Simulation summary

derived from AMSET without the carriers' screening of phonons (r²SCAN's bands fitted to HSE06's, with spin-orbit coupling), and from the phonons' Boltzmann equation (r²SCAN) run on tetragonal B2CS (I-42d) finished: dimensionless figure of merit at 600 K, optimized over hole concentration, with the phonon thermal conductivity scaled from 300 K = 0.020
derived from AMSET without the carriers' screening of phonons (r²SCAN's bands fitted to HSE06's, with spin-orbit coupling), and from the phonons' Boltzmann equation (r²SCAN+rVV10) run on Li2CuSb (F-43m), temperature: 300 finished: dimensionless figure of merit at 600 K, optimized over hole concentration, with the phonon thermal conductivity scaled from 300 K = 0.55
derived from AMSET without the carriers' screening of phonons (r²SCAN's bands fitted to HSE06's, with spin-orbit coupling), and from the phonons' Boltzmann equation (r²SCAN) run on Ag4CdSi2Te7 (C2), temperature: 300 finished: dimensionless figure of merit at 600 K, optimized over hole concentration, with the phonon thermal conductivity scaled from 300 K = 1.01
derived from AMSET without the carriers' screening of phonons (r²SCAN's bands fitted to HSE06's, with spin-orbit coupling), and from the phonons' Boltzmann equation (r²SCAN+rVV10) run on monoclinic BiSbTe3 (P21/m), temperature: 300 finished: dimensionless figure of merit at 600 K, optimized over hole concentration, with the phonon thermal conductivity scaled from 300 K = 1.01
derived from AMSET without the carriers' screening of phonons (r²SCAN's bands fitted to HSE06's, with spin-orbit coupling), and from the phonons' Boltzmann equation (r²SCAN+rVV10) run on Cu2TiSe3 (C222), temperature: 300 finished: dimensionless figure of merit at 600 K, optimized over hole concentration, with the phonon thermal conductivity scaled from 300 K = 0.63
derived from AMSET without the carriers' screening of phonons (r²SCAN's bands fitted to HSE06's, with spin-orbit coupling), and from the phonons' Boltzmann equation (r²SCAN+rVV10) run on BiIrTe (P213), temperature: 300 finished: dimensionless figure of merit at 600 K, optimized over hole concentration, with the phonon thermal conductivity scaled from 300 K = 0.45
derived from AMSET without the carriers' screening of phonons (r²SCAN's bands fitted to HSE06's, with spin-orbit coupling), and from the phonons' Boltzmann equation (r²SCAN) run on delafossite CuInO2 (R-3m) finished: dimensionless figure of merit at 600 K, optimized over hole concentration, with the phonon thermal conductivity scaled from 300 K = 0.050
derived from AMSET without the carriers' screening of phonons (r²SCAN's bands fitted to HSE06's, with spin-orbit coupling), and from the phonons' Boltzmann equation (r²SCAN) run on trigonal In4Ga3N7 (P31), temperature: 600, bands: hse06, carriers: holes, doping: 19 finished: dimensionless figure of merit at 600 K, optimized over hole concentration, with the phonon thermal conductivity scaled from 300 K = 0.060
derived from AMSET without the carriers' screening of phonons (r²SCAN's bands fitted to HSE06's, with spin-orbit coupling), and from the phonons' Boltzmann equation (r²SCAN) run on tetragonal Zn2AuInTe4 (I-42m), temperature: 600, bands: hse06, carriers: holes, doping: 19 finished: dimensionless figure of merit at 600 K, optimized over hole concentration, with the phonon thermal conductivity scaled from 300 K = 1.11
derived from AMSET without the carriers' screening of phonons (r²SCAN's bands fitted to HSE06's, with spin-orbit coupling), and from the phonons' Boltzmann equation (r²SCAN) run on monoclinic RuP4, temperature: 300 finished: dimensionless figure of merit at 600 K, optimized over hole concentration, with the phonon thermal conductivity scaled from 300 K = 0.36
derived from AMSET without the carriers' screening of phonons (r²SCAN's bands fitted to HSE06's, with spin-orbit coupling), and from the phonons' Boltzmann equation (r²SCAN+rVV10) run on rhombohedral Y4Rh3PtSbTe3 (R3m), temperature: 300 finished: dimensionless figure of merit at 600 K, optimized over hole concentration, with the phonon thermal conductivity scaled from 300 K = 0.78
derived from AMSET without the carriers' screening of phonons (r²SCAN's bands fitted to HSE06's, with spin-orbit coupling), and from the phonons' Boltzmann equation (r²SCAN+rVV10) run on cubic YRhTe (F-43m), temperature: 300 finished: dimensionless figure of merit at 600 K, optimized over hole concentration, with the phonon thermal conductivity scaled from 300 K = 0.35
derived from AMSET without the carriers' screening of phonons (r²SCAN's bands fitted to HSE06's, with spin-orbit coupling), and from the phonons' Boltzmann equation (r²SCAN+rVV10) run on rhombohedral Cu3Au3Ta2Te8 (R3m), temperature: 600, bands: hse06, carriers: holes, doping: 19 finished: dimensionless figure of merit at 600 K, optimized over hole concentration, with the phonon thermal conductivity scaled from 300 K = 1.19
derived from AMSET without the carriers' screening of phonons (r²SCAN's bands fitted to HSE06's, with spin-orbit coupling), and from the phonons' Boltzmann equation (r²SCAN+rVV10) run on tetragonal MgCd4Te5 (I-4m2) finished: dimensionless figure of merit at 600 K, optimized over hole concentration, with the phonon thermal conductivity scaled from 300 K = 0.27
derived from AMSET without the carriers' screening of phonons (r²SCAN's bands fitted to HSE06's, with spin-orbit coupling), and from the phonons' Boltzmann equation (r²SCAN+rVV10) run on monoclinic Y3NTe3 (P21/c) finished: dimensionless figure of merit at 600 K, optimized over hole concentration, with the phonon thermal conductivity scaled from 300 K = 0.2
derived from AMSET without the carriers' screening of phonons (r²SCAN's bands fitted to HSE06's, with spin-orbit coupling), and from the phonons' Boltzmann equation (r²SCAN) run on Ru2ZnIn4Sn (P42/m), temperature: 600, bands: hse06, carriers: holes, doping: 19 finished: dimensionless figure of merit at 600 K, optimized over hole concentration, with the phonon thermal conductivity scaled from 300 K = 0.84
derived from AMSET without the carriers' screening of phonons (r²SCAN's bands fitted to HSE06's, with spin-orbit coupling), and from the phonons' Boltzmann equation (r²SCAN) run on orthorhombic HgZnTe2 (Pna21) finished: dimensionless figure of merit at 600 K, optimized over hole concentration, with the phonon thermal conductivity scaled from 300 K = 0.79
derived from AMSET without the carriers' screening of phonons (r²SCAN's bands fitted to HSE06's, with spin-orbit coupling), and from the phonons' Boltzmann equation (r²SCAN) run on tetragonal Ir2HgZnIn4 (P42/m), temperature: 600, bands: hse06, carriers: holes, doping: 19 finished: dimensionless figure of merit at 600 K, optimized over hole concentration, with the phonon thermal conductivity scaled from 300 K = 1.00
derived from AMSET without the carriers' screening of phonons (r²SCAN's bands fitted to HSE06's, with spin-orbit coupling), and from the phonons' Boltzmann equation (r²SCAN+rVV10) run on orthorhombic Ga2Te5 (Pnnm) finished: dimensionless figure of merit at 600 K, optimized over hole concentration, with the phonon thermal conductivity scaled from 300 K = 0.3
derived from AMSET without the carriers' screening of phonons (r²SCAN's bands fitted to HSE06's, with spin-orbit coupling), and from the phonons' Boltzmann equation (r²SCAN) run on Na2InGaGe4 (Cc), temperature: 300 finished: dimensionless figure of merit at 600 K, optimized over hole concentration, with the phonon thermal conductivity scaled from 300 K = 2.07
derived from AMSET without the carriers' screening of phonons (r²SCAN's bands fitted to HSE06's, with spin-orbit coupling), and from the phonons' Boltzmann equation (r²SCAN+rVV10) run on triclinic Hg4As3P5 (P1) finished: dimensionless figure of merit at 600 K, optimized over hole concentration, with the phonon thermal conductivity scaled from 300 K = 0.61
derived from AMSET without the carriers' screening of phonons (r²SCAN's bands fitted to HSE06's, with spin-orbit coupling), and from the phonons' Boltzmann equation (r²SCAN+rVV10) run on In4S3 (Pnnm), temperature: 300 finished: dimensionless figure of merit at 600 K, optimized over hole concentration, with the phonon thermal conductivity scaled from 300 K = 0.49
derived from AMSET without the carriers' screening of phonons (r²SCAN's bands fitted to HSE06's, with spin-orbit coupling), and from the phonons' Boltzmann equation (r²SCAN) run on tetragonal CuAu3Ga2Al2Te8 (P-4) finished: dimensionless figure of merit at 600 K, optimized over hole concentration, with the phonon thermal conductivity scaled from 300 K = 2.03
derived from AMSET without the carriers' screening of phonons (r²SCAN's bands fitted to HSE06's, with spin-orbit coupling), and from the phonons' Boltzmann equation (r²SCAN+rVV10) run on tetragonal Mg4CdSb10 (I41), temperature: 300 finished: dimensionless figure of merit at 600 K, optimized over hole concentration, with the phonon thermal conductivity scaled from 300 K = 1.23
derived from AMSET without the carriers' screening of phonons (r²SCAN's bands fitted to HSE06's, with spin-orbit coupling), and from the phonons' Boltzmann equation (r²SCAN+rVV10) run on monoclinic Sn5TeS4 (Cc), temperature: 300 finished: dimensionless figure of merit at 600 K, optimized over hole concentration, with the phonon thermal conductivity scaled from 300 K = 0.48
derived from AMSET without the carriers' screening of phonons (r²SCAN's bands fitted to HSE06's, with spin-orbit coupling), and from the phonons' Boltzmann equation (r²SCAN+rVV10) run on rhombohedral InAlSb2 (R3m), temperature: 300 finished: dimensionless figure of merit at 600 K, optimized over hole concentration, with the phonon thermal conductivity scaled from 300 K = 0.19
derived from AMSET without the carriers' screening of phonons (r²SCAN's bands fitted to HSE06's, with spin-orbit coupling), and from the phonons' Boltzmann equation (r²SCAN+rVV10) run on orthorhombic Mg3CdSb8 (C222), temperature: 300 finished: dimensionless figure of merit at 600 K, optimized over hole concentration, with the phonon thermal conductivity scaled from 300 K = 1.38
derived from AMSET without the carriers' screening of phonons (r²SCAN's bands fitted to HSE06's, with spin-orbit coupling), and from the phonons' Boltzmann equation (r²SCAN) run on Cu3Au3Nb2Te8 (R3m), temperature: 300 finished: dimensionless figure of merit at 600 K, optimized over hole concentration, with the phonon thermal conductivity scaled from 300 K = 1.15
derived from AMSET without the carriers' screening of phonons (r²SCAN's bands fitted to HSE06's, with spin-orbit coupling), and from the phonons' Boltzmann equation (r²SCAN+rVV10) run on tetragonal Hg2CdZnTe4 (I-42m), temperature: 300 finished: dimensionless figure of merit at 600 K, optimized over hole concentration, with the phonon thermal conductivity scaled from 300 K = 1.02
derived from AMSET without the carriers' screening of phonons (r²SCAN's bands fitted to HSE06's, with spin-orbit coupling), and from the phonons' Boltzmann equation (r²SCAN) run on LiHg2InTe4 (I-4), temperature: 600, bands: hse06, carriers: holes, doping: 19 finished: dimensionless figure of merit at 600 K, optimized over hole concentration, with the phonon thermal conductivity scaled from 300 K = 0.98
derived from AMSET without the carriers' screening of phonons (r²SCAN's bands fitted to HSE06's, with spin-orbit coupling), and from the phonons' Boltzmann equation (r²SCAN) run on tetragonal Cu2InBSe4 (I-4) finished: dimensionless figure of merit at 600 K, optimized over hole concentration, with the phonon thermal conductivity scaled from 300 K = 0.54
derived from AMSET without the carriers' screening of phonons (r²SCAN's bands fitted to HSE06's, with spin-orbit coupling), and from the phonons' Boltzmann equation (r²SCAN) run on stannite Cu2HgSiTe4 (I-42m), temperature: 300 finished: dimensionless figure of merit at 600 K, optimized over hole concentration, with the phonon thermal conductivity scaled from 300 K = 0.77